Computed values

| crystal | symmetry | case | method | result |
|---|---|---|---|---|
| Mo6Ti | Fmmm | biaxially strained by -0.8% in the (010) plane | DFT-PBEsol | lattice constant a 3.101 angstrom; unit-cell parameter b 4.494 angstrom; unit-cell edge length c 30.59 angstrom; ρ 9.718 g cm⁻³; mean nearest-neighbour distance 2.673 angstrom; minimum first-shell distance around Mo 2.665 angstrom |
| MnMoN | F222 | - | DFT-PBE | lattice constant a 5.885 angstrom; unit-cell parameter b 5.887 angstrom; unit-cell edge length c 7.698 angstrom; ρ 8.214 g cm⁻³; mean nearest-neighbour distance 2.022 angstrom |
| VTa4N5 | P-6m2 | biaxially strained by +0.8% in the (0001) plane | DFT (r2SCAN) | lattice constant a 2.935 angstrom; unit-cell edge length c 14.15 angstrom; ρ 13.29 g cm⁻³; mean nearest-neighbour distance 2.198 angstrom; minimum first-shell distance around Ta 2.214 angstrom; d_max from Ta to its first coordination shell 2.232 angstrom |
| Hf9Cr4P | P63/mmc | - | DFT-PBE | lattice constant a 8.473 angstrom; unit-cell edge length c 8.310 angstrom |